When Rb$_3$Mn$_2$PdCl$_9$ (P$\bar{3}$m1) is calculated with r²SCAN+U+rVV10, the Rb 4p electron count per atom (filled states) is 6.0, the VBM-referenced center of mass of the occupied Rb 4p partial DOS is -9.29 eV, the Mn 3d electron count per atom (filled states) is 5.2, the VBM-referenced center of mass of the occupied Mn 3d partial DOS is -2.91 eV, the Pd 4d electron count per atom (filled states) is 8.7 and the VBM-referenced center of mass of the occupied Pd 4d partial DOS is -1.88 eV.

We ran r²SCAN+rVV10 on La9Sb5O5 (P4/n) and found that its La 5d electron count per atom (filled states) is 1.7, its normalized first moment of the occupied La 5d projected density of states about E$_F$ is -3.58 eV, its La 4f electron count per atom (filled states) is 0.2, its normalized first moment of the occupied La 4f projected density of states about E$_F$ is -3.43 eV, its Sb 5s electron count per atom (filled states) is 1.5 and its normalized first moment of the occupied Sb 5s projected density of states about E$_F$ is -9.31 eV.

We ran r²SCAN on YAm$_6$O$_{12}$ (R$\bar{3}$) and found that its Y 4d electron count per atom (filled states) is 1.2, its normalized first moment of the occupied Y 4d projected density of states about E$_F$ is -3.96 eV, its Am 6d electron count per atom (filled states) is 1.2, its normalized first moment of the occupied Am 6d projected density of states about E$_F$ is -4.28 eV, its Am 5f electron count per atom (filled states) is 6.0 and its normalized first moment of the occupied Am 5f projected density of states about E$_F$ is -1.24 eV.

When Cu$_4$PtO$_5$ (P2/m) is calculated with r²SCAN+U, the Cu 3d electron count per atom (filled states) is 9.3, the normalized first moment of the occupied Cu 3d projected density of states about E$_F$ is -5.01 eV, the Pt 5d electron count per atom (filled states) is 8.2, the normalized first moment of the occupied Pt 5d projected density of states about E$_F$ is -3.59 eV, the O 2p electron count per atom (filled states) is 5.1 and the normalized first moment of the occupied O 2p projected density of states about E$_F$ is -5.39 eV.

We ran r²SCAN on Fe3Co4Ge2 (P-3m1) and found that its Ge 4p electron count per atom (filled states) is 3.4 and its normalized first moment of the occupied Ge 4p projected density of states about E$_F$ is -4.96 eV.

We ran r²SCAN on In$_2$SnSiP$_4$ (Fmm2) and found that its Si 3p electron count per atom (filled states) is 2.5, its P 3p electron count per atom (filled states) is 3.8 and its normalized first moment of the occupied P 3p projected density of states about E$_F$ is -3.85 eV.

We ran r²SCAN on Ca2Ag4ZnGa3 (P-4m2) and found that its Ga 4p electron count per atom (filled states) is 2.8 and its normalized first moment of the occupied Ga 4p projected density of states about E$_F$ is -2.44 eV.

We ran r²SCAN on PuFe$_2$GeC (Cmcm) and found that its Pu 6d electron count per atom (filled states) is 2.6, its Pu 5f electron count per atom (filled states) is 5.2, its normalized first moment of the occupied Pu 5f projected density of states about E$_F$ is -1.33 eV, its Fe 3d electron count per atom (filled states) is 6.7, its normalized first moment of the occupied Fe 3d projected density of states about E$_F$ is -2.73 eV and its Ge 4s electron count per atom (filled states) is 1.3.

When TaWMn$_4$ (F$\bar{4}$3m) is calculated with r²SCAN, the Ta 5d electron count per atom (filled states) is 4.1, the normalized first moment of the occupied Ta 5d projected density of states about E$_F$ is -2.52 eV, the W 5d electron count per atom (filled states) is 5.1, the normalized first moment of the occupied W 5d projected density of states about E$_F$ is -2.52 eV, the Mn 3d electron count per atom (filled states) is 5.8 and the normalized first moment of the occupied Mn 3d projected density of states about E$_F$ is -2.32 eV.

We ran r²SCAN+rVV10 on C$_{14}$H$_{15}$NO$_3$ (P2$_1$) and found that its C 2p electron count per atom (filled states) is 2.7, its VBM-referenced center of mass of the occupied C 2p partial DOS is -4.59 eV, its H 1s electron count per atom (filled states) is 0.7, its VBM-referenced center of mass of the occupied H 1s partial DOS is -5.09 eV, its O 2p electron count per atom (filled states) is 4.4 and its VBM-referenced center of mass of the occupied O 2p partial DOS is -3.58 eV.

We ran r²SCAN+rVV10 on Na$_3$La$_3$ZrTe$_8$ (R$\bar{3}$m) and found that its Te 5p electron count per atom (filled states) is 4.7 and its VBM-referenced center of mass of the occupied Te 5p partial DOS is -1.55 eV.

When Cu3Te4 (C2/m) is calculated with r²SCAN, the Cu 3d electron count per atom (filled states) is 9.7, the normalized first moment of the occupied Cu 3d projected density of states about E$_F$ is -3.21 eV, the Te 5s electron count per atom (filled states) is 1.9, the normalized first moment of the occupied Te 5s projected density of states about E$_F$ is -11.62 eV, the Te 5p electron count per atom (filled states) is 4.4 and the normalized first moment of the occupied Te 5p projected density of states about E$_F$ is -3.40 eV.